Calculated properties

With r²SCAN with HSE06 band edges, we obtain for the Ni_i defect in aluminum arsenide (remark: a lower state may be missing; such peaks were too low in GaN) a peak emission energy Eem for electron capture at charge +1 (if radiative) of 1.29 eV.
Calculations on Re on Zn's site in ZnInGaO4 (R3m) with r²SCAN with HSE06 band edges (remark: an unsure finite-size correction; such peaks were too low in GaN) yield a peak emission energy Eem for electron capture at charge +4 (if radiative) of 1.21 eV.